| compound | symmetry | system | theory | remark | Fermi surface area summed over both spins [Å⁻²] | mean Fermi velocity [×10⁵ m/s] | density of states at the Fermi level [states/(eV atom)] |
|---|---|---|---|---|---|---|---|
| nickel monosilicide | Pmmn | with b the longer of the a and b axes | TASK | not checked against measurements | 21.9 | 7.48 | 0.233 |
| Cu3Au-type VIr3 | - | - | HSE06 | not checked against measurements; this method has a lower state, which isn't used | 27.0 | 8.13 | 0.317 |
| hexagonal magnesium diboride | - | - | RPBE | not checked against measurements | 32.7 | 9.11 | 0.235 |
| CrB-type VB | Cmcm | - | r²SCAN | not checked against measurements | 22.9 | 4.68 | 0.285 |
| ScCu2 | I4/mmm | - | LAK | not checked against measurements | 21.3 | 6.40 | 0.348 |
| W2CoB2 | Immm | - | r²SCAN + SOC | not checked against measurements | 27.8 | 3.95 | 0.506 |
| MoPt2 | Immm | - | r²SCAN | not checked against measurements; the lattice has imaginary phonons at 295 K in one or more functionals | 36.4 | 6.33 | 0.602 |
| YAu2Si2 | I4/mmm | - | LAK | not checked against measurements | 17.3 | 8.90 | 0.242 |
| MgAlSi | Pnma | - | r²SCAN + SOC | not checked against measurements | 20.6 | 9.85 | 0.250 |
| PtAg3 | Pm-3m | - | RPBE | not checked against measurements | 27.4 | 9.98 | 0.336 |
| hexagonal Ni3Sn | - | - | TASK | not checked against measurements | 24.4 | 4.50 | 0.493 |
| LaCu2 | P6/mmm | - | TASK | not checked against measurements | 26.9 | 6.82 | 0.532 |